{"formula": "BaSn2Bi", "sg": "Cm", "xc": "r2SCAN+rVV10", "bulk modulus B0 [GPa]": 34}
{"formula": "SrEuNb4O12", "sg": "Amm2, orthorhombic", "xc": "r²SCAN", "V/N [Å^3/atom]": 13.7}